First-principles data

Within r²SCAN+rVV10, C10H14N2O8P2Zn2 (P2_1/c) is found to have a modulus of rigidity of 7.6 GPa, a Young modulus of 20.5 GPa, a Poisson's ratio of 0.35, a D_calc of 2.07 g/cc, an incompressibility K of 20.7 GPa and a universal elastic anisotropy index of 1.7. Within r2SCAN, Li2(OH)Cl (Pnma) is found to have a modulus of rigidity of 10.0 GPa, a Young modulus of 26.3 GPa, a Poisson's ratio of 0.31, a D_calc of 1.50 g/cc, an incompressibility K of 23.4 GPa and a universal elastic anisotropy index of 1.9. Within r²SCAN+U, Fe15O16 (P1) is found to have a modulus of rigidity of 53.8 GPa, a Young modulus of 144 GPa, a Poisson's ratio of 0.34, a D_calc of 5.50 g/cc, an incompressibility K of 151 GPa and a universal elastic anisotropy index of 0.16. Y3Mg3AgZn2 (P-62m) was studied in r2SCAN, where its modulus of rigidity equals 29.1 GPa, its Young modulus equals 75.1 GPa, its Poisson's ratio equals 0.29, its D_calc equals 4.65 g/cc, its incompressibility K equals 59.9 GPa and its universal elastic anisotropy index equals 2.4. Within r2SCAN, SrRh6Sn3As (P-6m2) is found to have a modulus of rigidity of 67.1 GPa, a Young modulus of 176 GPa, a Poisson's ratio of 0.31, a D_calc of 9.67 g/cc, an incompressibility K of 155 GPa and a universal elastic anisotropy index of 0.22. Within r2SCAN, La4Ag2InGa (R-3m) is found to have a modulus of rigidity of 14.6 GPa, a Young modulus of 40.1 GPa, a Poisson's ratio of 0.37, a D_calc of 6.94 g/cc, an incompressibility K of 52.2 GPa and a universal elastic anisotropy index of 0.74. Within r²SCAN+U, CaLa2VO6 (P21/c) is found to have a modulus of rigidity of 65.5 GPa, a Young modulus of 171 GPa, a Poisson's ratio of 0.30, a D_calc of 5.76 g/cc, an incompressibility K of 144 GPa and a universal elastic anisotropy index of 0.27. Within r2SCAN, Heusler TbCu2In is found to have a modulus of rigidity of 43.8 GPa, a Young modulus of 114 GPa, a Poisson's ratio of 0.30, a D_calc of 9.29 g/cc, an incompressibility K of 95.6 GPa and a universal elastic anisotropy index of 0.12. Within r2SCAN, Ca3Rh2Cu (P4/mmm) is found to have a modulus of rigidity of 27.3 GPa, a Young modulus of 71.3 GPa, a Poisson's ratio of 0.30, a D_calc of 5.29 g/cc, an incompressibility K of 60.9 GPa and a universal elastic anisotropy index of 0.32. La5YIn3 (P6_3/mcm) was studied in r2SCAN, where its modulus of rigidity equals 18.0 GPa, its Young modulus equals 46.8 GPa, its Poisson's ratio equals 0.30, its D_calc equals 6.45 g/cc, its incompressibility K equals 38.7 GPa and its universal elastic anisotropy index equals 0.86. Within r2SCAN, Ta6MoFe (I4/mmm) is found to have a modulus of rigidity of 82.1 GPa, a Young modulus of 217 GPa, a Poisson's ratio of 0.32, a D_calc of 15.3 g/cc, an incompressibility K of 207 GPa and a universal elastic anisotropy index of 0.05. YNbCo4B4 (P4/mmm) was studied in r2SCAN, where its modulus of rigidity equals 143 GPa, its Young modulus equals 346 GPa, its Poisson's ratio equals 0.21, its D_calc equals 7.21 g/cc, its incompressibility K equals 196 GPa and its universal elastic anisotropy index equals 0.26. YScC (P2_1/m) was studied in r²SCAN+rVV10, where its modulus of rigidity equals 34.6 GPa, its Young modulus equals 89.2 GPa, its Poisson's ratio equals 0.29, its D_calc equals 3.95 g/cc, its incompressibility K equals 69.0 GPa and its universal elastic anisotropy index equals 3.9. Within r2SCAN, Mg2SiO4 (P-3m1) is found to have a modulus of rigidity of 74.3 GPa, a Young modulus of 186 GPa, a Poisson's ratio of 0.25, a D_calc of 3.20 g/cc, an incompressibility K of 122 GPa and a universal elastic anisotropy index of 0.80. In experiments on Mg2SiO4 (forsterite, Pnma), the density is 3.22 g/cm³ (theoretical density). In experiments on Mg2SiO4 (olivine), the bulk modulus is 128 GPa (isothermal). In experiments on Mg2SiO4 (orthorhombic, Pnma), the Young's modulus is 201 GPa (polycrystal, 293 K, isotropic average from single-crystal data) and the Poisson's ratio is 0.239 (293 K, polycrystal average from single-crystal data). In experiments on Mg2SiO4 (β), the shear modulus is 114 GPa (298 K, Voigt-Reuss-Hill average). Within r2SCAN, RhSn (Pnma) is found to have a modulus of rigidity of 48.7 GPa, a Young modulus of 130 GPa, a Poisson's ratio of 0.33, a D_calc of 9.81 g/cc, an incompressibility K of 123 GPa and a universal elastic anisotropy index of 2.2. Nb2Cr3B4 (P2_1/c) was studied in r2SCAN, where its modulus of rigidity equals 216 GPa, its Young modulus equals 521 GPa, its Poisson's ratio equals 0.20, its D_calc equals 7.14 g/cc, its incompressibility K equals 294 GPa and its universal elastic anisotropy index equals 0.05.